formula  space group  system  theory  remark  result
Lu3PdNi2  P4/mmm  +2% biaxial strain in the (100) plane, other dimensions held  MS0  -  density of states within about 0.2 eV of the Fermi level 0.628 states/eV per atom
MnFePd₂Ni₄  P4/mmm  +1% biaxial strain in the (001) plane  LDA  -  magnetic moment 1.2 μB/atom
Cd₂Si₂Sb₃P  C2  -  r²SCAN  -  electron effective mass 0.11 m_e
CrCo4  I4/m  -  PBEsol  doubtful  magnetic moment 0.7 μB/atom